Computed values

compound & symmetry & system & functional & calculated band gap [eV] \\
\hline
KNa2P & Pmmn & (100) surface, 4.9 Å film & r²SCAN+rVV10 & 0.38 \\
TiTaMo3(110) & Fmm2 & 10.4 Å thick layer & r²SCAN & 0.00 \\
Y2PtIn(110) & P4/mmm & 7.5 Å thick layer & rMS-RPBEl & 0.00 \\
TaCoNiSi3(11-20) & R3m & 5.8 Å thick layer & HSE12s & 0.00 \\
W6Ni7(10-11) & R-3m & 8.0 Å thick layer & HSE06 & 0.00 \\
HfZrBi(110) & I4mm & 5.3 Å thick layer & HISS & 0.00 \\
VWTaC3(11-20) & P3m1 & 6.1 Å thick layer & PBEsol & 0.00 \\
Pb3SnSe2Te2 & Cm & (010) surface, 4.4 Å film & LDA & 1.10 \\
TaW3Mo4 & Immm & - & HISS & 0.00 \\
MnFe3CoNi & P4mm & (110) surface, 6.9 Å film & HSE06 & 0.00 \\
CsRb4Br5(110) & I4/mmm & 6.9 Å thick layer & vdW-DF-C09 & 4.58 \\
EuCoO3 & Pnma & (001) surface, 10.5 Å film & PBEsol & 0.00 \\
La3Ni7Cu2 & C2/m & (100) surface, 12.3 Å film & PBEsol & 0.00 \\
V4Cr(10-11) & R-3m & 6.9 Å thick layer & HSE06 & 0.00 \\
PbSnTe2 & - & (11-20) film, about 9 Å thick ({110} on the underlying cubic axes) & PBEsol & 0.55 \\
Sn3Sb2As(100) & I4/mmm & 8.5 Å thick layer & HSE06 & 0.00 \\
Au3Al3Se5S & Cm & - & HISS & 2.28 \\
BaWN3 & C2/m & - & mBEEF & 1.41 \\
Ge4Si9C & Cm & - & LDA & 0.00 \\
USb2O6 & C2/m & - & rVV10 & 1.34 \\
NbPdZn2 & P4/mmm & (110) surface, 4.1 Å film & rMS-RPBEl & 0.00 \\
ReAl12(001) & Im-3 & 3.7 Å thick layer & HSE12s & 0.00 \\
CaFeCoC2(100) & I-4m2 & 10.2 Å thick layer & optPBE-vdW & 0.00 \\
Sc4Sb2PS & Cmmm & - & r²SCAN & 0.00 \\